DFT results

Task: estimate the r2SCAN+rVV10 result for Ar/SiO2 (one atom on a pristine free-standing hexagonal bilayer) (at its local minimum inside the opening).
Answer: pore widening as mean in-plane displacement of the nearest O atoms away from the guest 0.01 Å and pore widening as mean in-plane displacement of the nearest Si atoms away from the guest 0.01 Å